{"formula": "Mg3MnScN4", "sg": "No. 12", "xc": "r²SCAN", "site magnetic moment (max.) [μ_B]": 3.13, "magnetization [T]": 0.40, "magnitude of the spin polarisation P at the Fermi energy [%]": 44, "E(lowest non-FM order) − E(FM) [meV per magnetic atom]": 4}
{"formula": "CuV2Se4", "sg": "No. 227", "xc": "r²SCAN", "site magnetic moment (max.) [μ_B]": 1.73, "magnetization [T]": 0.26, "magnitude of the spin polarisation P at the Fermi energy [%]": 80, "E(lowest non-FM order) − E(FM) [meV per magnetic atom]": 23}
{"formula": "Pt3RhO5", "sg": "No. 84", "xc": "r²SCAN", "remark": "the magnetic order is undecided", "site magnetic moment (max.) [μ_B]": 0.44, "magnetization [T]": 0.25, "magnitude of the spin polarisation P at the Fermi energy [%]": 65, "E(lowest non-FM order) − E(FM) [meV per magnetic atom]": 6.3}
{"formula": "Y2MnTe4", "sg": "No. 166", "xc": "r2SCAN+rVV10", "remark": "the magnetic order is undecided", "site magnetic moment (max.) [μ_B]": 4.53, "magnetization [T]": 0.26, "E(lowest non-FM order) − E(FM) [meV per magnetic atom]": -0.1}
{"formula": "Ba5CuC2O2", "sg": "No. 71", "xc": "r²SCAN", "remark": "the magnetic order is undecided", "site magnetic moment (max.) [μ_B]": 0.03, "magnetization [T]": 0.02, "magnitude of the spin polarisation P at the Fermi energy [%]": 2}
{"formula": "CuZrO3 (copper zirconate)", "sg": "No. 2", "xc": "r²SCAN", "site magnetic moment (max.) [μ_B]": 0.66, "magnetization [T]": 0.00, "E(lowest non-FM order) − E(FM) [meV per magnetic atom]": -12}
{"formula": "MnInAl2", "sg": "No. 136", "xc": "r²SCAN", "site magnetic moment (max.) [μ_B]": 2.42, "magnetization [T]": 0.00, "magnitude of the spin polarisation P at the Fermi energy [%]": 0.00, "E(lowest non-FM order) − E(FM) [meV per magnetic atom]": -152}
{"formula": "PtAu2CrO6", "sg": "No. 7", "xc": "r2SCAN+U", "remark": "the magnetic order is undecided", "site magnetic moment (max.) [μ_B]": 2.15, "magnetization [T]": 0.20, "magnitude of the spin polarisation P at the Fermi energy [%]": 74, "E(lowest non-FM order) − E(FM) [meV per magnetic atom]": 0.0}
{"formula": "Ti3RuO8", "sg": "No. 71", "xc": "r²SCAN", "site magnetic moment (max.) [μ_B]": 1.08, "magnetization [T]": 0.00, "magnitude of the spin polarisation P at the Fermi energy [%]": 0.00, "E(lowest non-FM order) − E(FM) [meV per magnetic atom]": -34}
{"formula": "CuMgMnPtSe4", "sg": "P4/nmm", "xc": "r2SCAN+rVV10", "site magnetic moment (max.) [μ_B]": 4.28, "magnetization [T]": 0.00, "magnitude of the spin polarisation P at the Fermi energy [%]": 0.00, "E(lowest non-FM order) − E(FM) [meV per magnetic atom]": -4}
{"formula": "MnFe2Pt", "sg": "No. 123", "xc": "r²SCAN", "site magnetic moment (max.) [μ_B]": 3.80, "magnetization [T]": 2.16, "magnitude of the spin polarisation P at the Fermi energy [%]": 39, "E(lowest non-FM order) − E(FM) [meV per magnetic atom]": 5}
{"formula": "Cr4Zr3Se12", "sg": "No. 164", "xc": "r2SCAN+rVV10", "remark": "the magnetic order is undecided", "site magnetic moment (max.) [μ_B]": 2.98, "magnetization [T]": 0.32, "E(lowest non-FM order) − E(FM) [meV per magnetic atom]": 0.0}
{"formula": "CuTiSe2", "sg": "P3m1", "xc": "r2SCAN+rVV10", "site magnetic moment (max.) [μ_B]": 0.85, "magnetization [T]": 0.15, "magnitude of the spin polarisation P at the Fermi energy [%]": 100, "E(lowest non-FM order) − E(FM) [meV per magnetic atom]": 6.6}
{"formula": "Re(NH3)2O(OH)2·2H2O", "sg": "No. 14", "xc": "r2SCAN+rVV10", "site magnetic moment (max.) [μ_B]": 1.07, "magnetization [T]": 0.00}
{"formula": "Sc3ZrN", "sg": "No. 160", "xc": "r²SCAN", "remark": "the magnetic order is undecided", "site magnetic moment (max.) [μ_B]": 0.40, "magnetization [T]": 0.01, "magnitude of the spin polarisation P at the Fermi energy [%]": 2, "E(lowest non-FM order) − E(FM) [meV per magnetic atom]": -1}
{"formula": "HfFe3Ag2As4", "sg": "No. 129", "xc": "r2SCAN+rVV10", "remark": "the magnetic order is undecided", "site magnetic moment (max.) [μ_B]": 2.85, "magnetization [T]": 0.00, "magnitude of the spin polarisation P at the Fermi energy [%]": 0.00, "E(lowest non-FM order) − E(FM) [meV per magnetic atom]": -1}